Calculated properties

crystal & symmetry & case & functional & remark & result & experimental value \\
\hline
cadmium tin diphosphide chalcopyrite & - & neutral V$_{\mathrm{Cd}}$ defect, Cd-rich growth conditions & r2SCAN+rVV10 & - & ΔE$_f$ without atomic relaxation 3.52 eV; change in net magnetic moment 0.0 Bohr magnetons & - \\
(0001) H$_{13}$LiMg$_4$Os$_2$ surface & P6$_3$/mmc & MgH$_3$ termination above Os, from the bulk band edges & DFT (r2SCAN) & - & VBM depth below vacuum 5.39 eV & - \\
(10$\bar{1}$0) BPd$_3$ surface & P6$_3$22 & half a layer of Pd termination above Pd$_2$B & DFT (r2SCAN) & - & specific surface energy 1.70 J m⁻² & - \\
corundum aluminum(III) oxide & - & interstitial C diffusion, q = +4 & RPA+ on r2SCAN's orbitals & r2SCAN's barrier changed by +0.65 eV from the smaller supercell to the larger, so it may not be converged in the cell's size; this method missed its lab check & barrier to long-range migration in 3D 4.12 eV & - \\
AsRuSe & P2$_1$ & Cl$_{\mathrm{Se}}$ defect, Wyckoff position 2a (0.35, 0.88, 0.88) & DD-RSH-CAM & further charges may be stable & (1+/0) donor level above the valence band 0.98 eV; (1+/0) donor level below the conduction band 0.55 eV & - \\
(102) chalcopyrite CGSe surface & I$\bar{4}$2d & CuGaSe$_2$ termination above CuGaSe$_2$, from the bulk band edges & hybrid DFT (HSE06) & - & electron affinity 4.24 eV & CuGaSe2 (I-42d): electron affinity = 4 eV \\
(100) Mg$_3$NiO$_4$ surface & Pm$\bar{3}$m & MgNiO$_2$ termination above Mg$_2$O$_2$, from the bulk band edges & hybrid DFT (HSE06) & - & electron affinity 0.89 eV & - \\
C$_6$H$_{18}$FeHgN$_4$Sb$_2$Se$_5$ & P$\bar{1}$ & - & r2SCAN+rVV10 & - & monolayer electron affinity χ 2.31 eV; layer thickness z$_{max}$ − z$_{min}$ from atomic coordinates 12.89 Å; bulk interlayer spacing 11.60 Å; shortest interatomic distance between layers 2.54 Å & - \\
(211) caesium-I surface & - & half a layer of Cs termination above Cs & DFT (r2SCAN) & - & outward shift δz of outer Cs atoms with respect to mid-slab -0.09 Å & - \\
Ga$_2$O$_9$Y$_4$ & P2$_1$/c & Cr$_{\mathrm{Ga}}$ defect, 4e (0.45, 0.17, 0.12) & r2SCAN with HSE06 band edges & - & number of unpaired electrons in the +3 charge state 0.00; number of unpaired electrons in the +2 charge state 1; number of unpaired electrons in the +1 charge state 2; number of unpaired electrons in the 0 charge state 3; number of unpaired electrons in the -1 charge state 4; number of unpaired electrons in the -2 charge state 3 & - \\
Ba$_3$P$_6$Si$_4$ & P2$_1$/m & V$_{\mathrm{P}}$ defect, Wyck. 4f, x/a = 0.29, y/b = 0.0, z/c = 0.18 & DD-RSH-CAM & - & (3+/1+) transition level above the valence band 0.04 eV; (3+/1+) transition level below the conduction band 1.10 eV; (1+/0) donor level above the valence band 1.13 eV; (1+/0) donor level below the conduction band 0.00 eV & - \\
(001) K$_2$PdSe$_2$ surface & Immm & K termination above PdSe$_2$ & r2SCAN+rVV10 & - & outward shift δz of outer K atoms with respect to mid-slab -0.27 Å & - \\